rhombohedral LiNaNbO6Ta in R3, ε_[1-100] = +0.5%, uniaxial by PBE -> c 13.92 Å, mass per unit volume 5.666 g/cm³, mean nearest-neighbour distance 1.982 Å, smallest first-neighbour distance of oxygen 1.898 Å, first-shell O bond distance (max.) 2.333 Å, avg. transverse strain εT -0.111 %
hexagonal Co2FePt in P-6m2 by PBEsol (remark: doubtful) -> density of states within about 0.2 eV of the Fermi energy 1.104 states/eV per atom